Calculated properties

| crystal | symmetry | theory | magnetic moment [Bohr magnetons per atom] |
|---|---|---|---|
| Pd4Co3Sn2 | #12 | HISS | 0.70 |